Calculated properties

HSE06 ΔSCF on r2SCAN+rVV10 geometries predicts that a surface Zn atom (bonded to 2 O and F, and to F of the adsorbate; 2.7 Å below the adsorbate-free surface's top heavy atom) beside reacted WF6 (split into F5W (on O and Zn) and F (on Zn)) on fluorinated wurtzite-phase ZnO(10-10) carrying 11.9 F/nm² (areal coverage of 0.75 per square nanometer) (remark: its lab check passed, but had no case like this; the surface is metastable, as it has a lower form; other products may be lower) has a Zn 2p3/2 binding energy shift relative to the substrate peak of 0.78 eV.